First-principles data

- adsorbate-free Cu (111) facet, surface Cu atom (bonded to 9 Cu, and to F of the adsorbate; 0.1 Å above the adsorbate-free surface's top heavy atom; one of 2 alike) beside intact adsorbed GaF3, coverage = 1.14/nm2: RPBE ΔSCF on r2SCAN+rVV10 geometries (remark: its lab check passed, but had no case like this) Cu 2p3/2 BE (vs. EF, one-point calibration to experiment) 932.35 eV, Cu 2p3/2 BE shift from the substrate signal -0.46 eV
- wurtzite AlN (P63mc), vanadium (V, which isn't a vacancy) on Al's site, in its lowest form at each charge: DD-r2SCAN (remark: not checked against measurements) lowest principal value of the elastic dipole tensor for q = +1, EF = E_VBM (positive = expansive) -1.0 eV, P2 (principal elastic dipole components ordered P1 ≤ P2 ≤ P3, positive = expansive), q = +1, EF = E_VBM 0.2 eV, P_max(q = +1, EF = E_VBM), largest eigenvalue of the elastic dipole tensor (positive = expansion) 6.2 eV
- Ti diffusion along the Rh Σ5(001) twist GB (fcc): r²SCAN (remark: this method missed its lab check; may depend on the cell's width) relative energy of the Ti interstitial or interstitialcy, referenced to the most stable Ti state there 1.70 eV
- OH-terminated α-cristobalite SiO2(101) with 4.9 single Si-OH groups per nm², band of the Si-O stretch of OH bonded to Si (mixed with the motion of the slab's own bonds; bend of OH bonded to Ge; 6 modes per cell) at the reacting site before the step Ge-O-H* + HfCl4 → Ge-O-HfCl3* + HCl (earlier: GeCl4 binds at O-H and loses Cl as HCl, then H2O replaces the grafted group's Cl with OH, releasing HCl (three times)), supercell cross-section 1.6 nm²: r2SCAN+rVV10 mean length of the bonds involved in the stretch 1.628 Å, Cartesian IFC between the bonded atoms in the bond direction 26.4 eV/Å², portion of the band attributable to the stated motion 60 %
- elemental silicon, arsenic–arsenic complex (As_Si–As_Si), overall spin moment 0 μB when the defect charge is +2, 1 μB when it is +1: HISS + one-dimensional multiphonon theory with HSE06 coupling (remark: the pair isn't bound at some charges; other routes probably dominate; such values missed their lab check badly, and real capture can be far faster) hole capture cross-section σp at 300 K via direct multiphonon emission, defect charge q = +1 before capture 1e-24 cm²
- wurtzite ZnO with Mn on 33.3% of the cation sites, stress-free, one quasi-random Zn32Mn16O48 cell: HSE (remark: the same calculation in r2SCAN+rVV10 missed its lab check; an electronic state is unsure) high-frequency relative permittivity ε∞ perpendicular to c 3.85, ion-clamped dielectric constant parallel to c 3.91
- reaction intermediate of WBr5 + AlH(CH3)2 → WHBr4 + Al(CH3)2Br (ligand exchange, gas phase), doublet, with both the old and the new bonds, off the path: ωB97M-V//ωB97X-D3(BJ) (ωB97X-V for some structures) (remark: not checked against measurements; strong spin-orbit coupling is left out) H − H(separated reactants) at 298 K -160.7 kJ/mol
- (OH + H)/Ge(100)-(2×1) with one pair on every dimer and all pairs oriented alike along the row, band of the antisymmetric C-H stretch of CH3 bonded to N (the highest in wavenumber of 3 such; one mode per cell) at the reacting site after the step O-H* + Hf(NEtMe)4 → O-Hf(NEtMe)3* + HNEtMe, supercell cross-section 1.3 nm²: rev-vdW-DF2 (remark: not checked against measurements; the product may have lower forms) IR intensity per cell from the dynamic dipole normal to the surface 0.0 km/mol